Calculations on PtBa(11-20) (space group P63/mmc) (film 12.5 angstroms in thickness) with optB86b-vdW yield a work function of 2.7 eV.
With GGA-PBEsol, we obtain for Sn6Fe4Mg(100) (space group I-42m) (film 9.8 angstroms in thickness) a work function of 4.3 eV.
Calculations on the (010) surface of Mg2GaGe (space group P21/m) (6.0 Å film) with AM05 yield a work function of 3.8 eV.
With LDA, we obtain for MnBiSe3(100) (space group P21/m) (film 12.0 angstroms in thickness) a work function of 5.0 eV.
With optB88-vdW, we obtain for a film, in (010) orientation, of TiScGe4 (~9 Å thick, indexed on the ordered crystal's axes) a work function of 4.2 eV.
Calculations on the (010) surface of Ag2SbTe2Se (space group Cmc21) (10.8 Å film) with GGA-PBEsol yield a work function of 4.9 eV.
With PBEsol+D3, we obtain for GaAu(100) (space group Pnma) (film 12.1 angstroms in thickness) a work function of 4.5 eV.
With HSE06, we obtain for Ni4HfMg3(110) (space group P4/mmm) (film 10.9 angstroms in thickness) a work function of 4.0 eV.
Calculations on Ru3WTi4(110) (space group P4/mmm) (film 10.8 angstroms in thickness) with SG4 yield a work function of 4.4 eV.
With r²SCAN, we obtain for CuNi(001) (space group C2/m) (film 7.7 angstroms in thickness) (remark: doubtful) a work function of 4.3 eV.
Calculations on Al6FeSi2(10-10) (space group P-62m) (film 5.8 angstroms in thickness) with PBEsol+SOC yield a work function of 4.2 eV.
Calculations on a film, in (110) orientation, of NiV (roughly 9 Å in thickness, a {100} face of the cubic parent, outermost nickel substituted with cobalt) with r²SCAN yield a work function of 4.5 eV.
Calculations on InPdPt(010) (space group C2/m) (film 8.2 angstroms in thickness) with HSE06 yield a work function of 4.6 eV.
Calculations on L12 Tl3Y(111) (film 5.4 angstroms in thickness) with LDA yield a work function of 3.9 eV.
With HSE06, we obtain for Sr2Ba5(11-20) (space group R-3m) (film 6.8 angstroms in thickness) a work function of 2.4 eV.
Calculations on Cu2AgLa8(010) (space group C2/m) (film 7.7 angstroms in thickness) with HSE06 yield a work function of 2.9 eV.
Calculations on a (010) film of Ca2AlSi (about 11 Å thick (on the ordered crystal's own axes), with Li for the outermost Ca) with HSE06 yield a work function of 3.9 eV.
With vdW-DF3-opt1, we obtain for a film, in (001) orientation, of MoTaB (approximately 8 Å thick, indexed in the ordered unit cell, with Re on the outermost Mo sites) a work function of 4.3 eV.
Calculations on a (100) film of PtSi (about 8 Å thick) with r²SCAN yield a work function of 5.0 eV.
Calculations on a (001) film of Au3Ag6In2 (about 10 Å thick (on the ordered crystal's own axes), with Cu for the outermost Ag) with GGA-PBEsol yield a work function of 4.7 eV.
With HSE06, we obtain for CoFe3Mn(110) (space group Imm2) (film 7.9 angstroms in thickness) (remark: doubtful) a work function of 4.8 eV.
With vdW-DF2, we obtain for NbTiGe(001) (space group I4/mmm) (film 14.2 angstroms in thickness) a work function of 3.9 eV.
With r2SCAN+SOC, we obtain for PtSrBaSi(11-20) (space group R3m) (film 4.3 angstroms in thickness) a work function of 2.6 eV.
Calculations on BiSc5(010) (space group Cmmm) (film 13.9 angstroms in thickness) with WC yield a work function of 2.7 eV.
With HISS+SOC, we obtain for InAg3Ca(100) (space group I4mm) (film 10.3 angstroms in thickness) a work function of 3.6 eV.
With HSE06, we obtain for MoW2Nb3(110) (space group P4mm) (film 4.5 angstroms in thickness) a work function of 4.5 eV.
Calculations on Ga2FeY8(100) (space group C2/m) (film 8.5 angstroms in thickness) with WC yield a work function of 2.5 eV.
Calculations on the (100) surface of Ni6SiS2 (space group I4mm) (6.9 Å film) with r²SCAN yield a work function of 4.8 eV.
With r²SCAN, we obtain for SnInRh2(100) (space group I4/mmm) (film 4.4 angstroms in thickness) a work function of 4.5 eV.
With optPBE-vdW, we obtain for CoRhCaP2(100) (space group I-4m2) (film 3.9 angstroms in thickness) a work function of 4.1 eV.
With r²SCAN, we obtain for MoV6(11-20) (space group R-3) (film 11.1 angstroms in thickness) a work function of 4.1 eV.
Calculations on a film, in (100) orientation, of Sc6CN2 (~14 Å thick, indexed on the ordered crystal's axes) with GGA-PBEsol yield a work function of 2.8 eV.